First-principles data

nickel gallium sulfide [P-3m1]
functional: r²SCAN+rVV10
mean spins with what they induce (Ni): 2 μB

MgCrBO4 [Pnma]
functional: r²SCAN+U
mean spins with what they induce (Cr): 3 μB

CsCrP2Se3S4 [C2]
functional: r²SCAN+rVV10
mean spins with what they induce (Cr): 3 μB

half-Heusler TiIrSn
functional: DFT (r2SCAN)
mean spins with what they induce (Ti): 0.95 μB